Calculated properties

Q: What does r2SCAN ΔSCF on r2SCAN+rVV10 geometries give for a surface Co atom (bonded to H and 9 Co; level with the adsorbate-free surface's top heavy atom; one of 4 alike) beside reacted H2S (split into S (on Co) and 2 × H (on Co)) on bare Co(0001) (coverage 1.19 per nm²) (remark: other products may be lower; about the mean of a spin-split line)?
A: The core-level Co 2p3/2 binding-energy shift (relative to the substrate's own line) is -0.02 eV, the initial-state part of the Co 2p3/2 shift (relative to the substrate's own line) is -0.03 eV and the final-state (screening) part of the Co 2p3/2 shift (relative to the substrate's own line) is 0.01 eV.

Task: estimate the PBEsol ΔSCF on r2SCAN+rVV10 geometries result for a surface Co atom (bonded to 7 Si, and to Se of the adsorbate; 0.4 Å below the adsorbate-free surface's top heavy atom) beside intact adsorbed H2Se on adsorbate-free (111) surface of CoSi$_2$ with Si/Co/Si as its top three atomic layers (coverage 0.91 per nm²) (remark: its lab check passed, but had no case like this; at best metastable, as a reacted form is lower).
Answer: core-level Co 2p3/2 binding-energy shift (relative to the substrate's own line) -0.18 eV